Computed values

crystal, space group, system, theory, remark, result
Mg-Zr co-doped wurtzite GaN with 16.7% Mg and 16.7% Zr on the cation sites, -, "relaxed lattice parameters and positions (zero stress), one Ga32Mg8Zr8N48 SQS, no configurational averaging", LDA, not checked against measurements, longitudinal acoustic velocity along c (open circuit) 6.99 km/s
SiO adspecies on the Si-terminated (011) surface of PtSi (cell axes b < a < c), -, -, rev-vdW-DF2, -, "vibrational zero-point energy change accompanying adsorption 0.05 eV; net Bader charge of the adsorbate -0.41 e; adsorbate-induced work function change, one adsorbate per 1.58 nm² 0.01 eV; maximum harmonic vibrational wavenumber of the adsorbate 658 cm-1"
YF3(010), -, "reaction Y(acac)* + F* + Hacac(g) → Y(acac)2* + HF(g) at a top Y atom (originally bonded to 8 F), 1.66 nm² cell", RPBE//r2SCAN+rVV10, not checked against measurements; a state may be metastable, reaction energy of the ligand's uptake 1.21 eV
diamond cubic Si, Fd-3m, "Au on Si's site next to B on Si's site, charge 0, spin 1, about C1 symmetry, nucleus: Si with 3 Si at 2.34 to 2.37 Å and 1 Au at 2.49 Å, 4.07 Å from the atom with the most spin", r2SCAN on HSE06 geometries, the ground state is unsure, net spin within the atom's Voronoi cell 0.240 electrons